Computed values

We ran mBEEF on MgPbPd4SnY in C2/m (pressurized to 20 GPa) and found that its average DOS within approximately ±0.4 eV of the Fermi level is 0.372 states/eV per atom.
When HfSe10W4 in P-3m1 is calculated with LDA, the average DOS within approximately ±0.4 eV of the Fermi level is 0.445 states/eV per atom.
When ordered Ge4BiAs0.5P1.5 in Pm is calculated with r²SCAN+rVV10, the average DOS within approximately ±0.4 eV of the Fermi level is 0.341 states/eV per atom.
We ran rVV10 on Ta4MoS10 in R3m and found that its average DOS within approximately ±0.4 eV of the Fermi level is 0.532 states/eV per atom.
When CoIr5 in Amm2 (two-up, two-down spin sequence) is calculated with AM05, the average DOS within approximately ±0.4 eV of the Fermi level is 1.282 states/eV per atom and the maximum spin magnetic moment on a single atom is 1.048 μ_B.
When Au2P4Pb3Zn2 in P-3m1 is calculated with WC, the average DOS within approximately ±0.4 eV of the Fermi level is 0.199 states/eV per atom.
We ran HSE06 on Nb2S3Se7Sn3 in P3m1 and found that its average DOS within approximately ±0.4 eV of the Fermi level is 0.227 states/eV per atom.
We ran OFR2 on SrCa3Ir2Ag2N2 in Fmmm and found that its average DOS within approximately ±0.4 eV of the Fermi level is 0.381 states/eV per atom.
When Co4Nb8Sb3Sn in Cm (biaxially strained by -2.4% in the (100) plane) is calculated with LDA, the average DOS within approximately ±0.4 eV of the Fermi level is 0.910 states/eV per atom.
When MoNb3W4 in I4/mmm (I4/mmm ordering, 42% unlike pairs) is calculated with r²SCAN, the average DOS within approximately ±0.4 eV of the Fermi level is 0.511 states/eV per atom and the total energy with respect to the P4/mmm-ordered phase is -1.254 meV/atom.
We ran PBEsol on CrN2Ta in Cm and found that its average DOS within approximately ±0.4 eV of the Fermi level is 0.300 states/eV per atom and its maximum spin magnetic moment on a single atom is 2.254 μ_B.
We ran r²SCAN-L on Al4CCa4N3P4 in I4mm (in the Ca4Fe4P4CN3 lattice) and found that its average DOS within approximately ±0.4 eV of the Fermi level is 0.286 states/eV per atom.
When MgMn3Ni3Sc5 in Imm2 is calculated with HSE06, the average DOS within approximately ±0.4 eV of the Fermi level is 0.303 states/eV per atom, the DOS spin polarization near E_F is 75.34 % and the maximum spin magnetic moment on a single atom is 4.425 μ_B.
When ordered Ag2Al0.5Ga0.5 in Pmc21 is calculated with PBEsol, the average DOS within approximately ±0.4 eV of the Fermi level is 0.227 states/eV per atom and the Γ-point frequency of the computational cell's topmost phonon branch is 278.3 cm-1.
When MoSeTe in Pm (biaxially strained by -1.5% in the (001) plane) is calculated with r²SCAN+D3(BJ), the average DOS within approximately ±0.4 eV of the Fermi level is 0.258 states/eV per atom, the strain energy is 5.803 meV/atom and the mean biaxial stress (tension positive) is -2.669 GPa.
We ran PBEsol on Co3In3Ni2Pd4 in P3m1 and found that its average DOS within approximately ±0.4 eV of the Fermi level is 1.093 states/eV per atom, its DOS spin polarization near E_F is -55.79 % and its maximum spin magnetic moment on a single atom is 1.758 μ_B.
We ran v2-sregTM on Ti2RuNi2Si5 in I4mm (I4mm order with 56% unlike pairs) and found that its average DOS within approximately ±0.4 eV of the Fermi level is 0.470 states/eV per atom.
We ran r²SCAN on Mo2V2S3Te5 in P3m1 and found that its average DOS within approximately ±0.4 eV of the Fermi level is 0.226 states/eV per atom, its DOS spin polarization near E_F is 3.44 % and its maximum spin magnetic moment on a single atom is 1.128 μ_B.
We ran PBEsol on Ni3Pt5Si4 in I-42m (I-42m ordering, 42% unlike pairs) and found that its average DOS within approximately ±0.4 eV of the Fermi level is 0.403 states/eV per atom and its energy per atom referenced to the I-42m-ordered phase with 75% unlike pairs is 19.56 meV/atom.
When ordered Ta2V3Ge0.5Si0.5 in P-3m1 is calculated with WC, the average DOS within approximately ±0.4 eV of the Fermi level is 1.077 states/eV per atom.
When Ag3CoIn6Ni2 in Pm is calculated with HSE06, the average DOS within approximately ±0.4 eV of the Fermi level is 0.271 states/eV per atom.
We ran r²SCAN+D3(BJ) on 4Hb-tantalum disulfide (biaxially strained by +1.5% in the (0001) plane) and found that its average DOS within approximately ±0.4 eV of the Fermi level is 0.530 states/eV per atom, its strain energy is 6.619 meV/atom and its mean biaxial stress (tension positive) is 3.606 GPa.
We ran OFR2 on NiNbGe2 in P4/nmm (spins ferromagnetic) and found that its average DOS within approximately ±0.4 eV of the Fermi level is 0.544 states/eV per atom, its DOS spin polarization near E_F is -13.99 % and its maximum spin magnetic moment on a single atom is 0.327 μ_B.
We ran PBEsol on Pd2Au5AgHg in P1 and found that its average DOS within approximately ±0.4 eV of the Fermi level is 0.342 states/eV per atom.